HSE06 with spin-orbit coupling where it matters, over all directions predicts that CdIn2GeP4 (I-42m) has an electron band mass of 0.11 m0.